Simulation summary

Calculations on an O atom (bonded to 3 In and 1 Zn; 2.99 Å from the defect) at interstitial H (charge +1; as a hydroxyl; nearest metals Zn at 2.2 Å, Zn at 2.4 Å, Zn at 2.7 Å, In at 2.7 Å and In at 2.9 Å) in InGaZnO4 in the amorphous phase with DFT (r2SCAN) (remark: not checked against measurements; a learned potential made the glass; without the cell's charged background, about 0.2 eV higher per unit of positive charge; with the core hole its sign may differ) yield an initial-state O 1s core-level binding energy shift relative to the O average in the defect-free film of -0.01 eV and an initial-state chemical shift of the O 1s XPS binding energy from the same atom's defect-free value of 0.03 eV.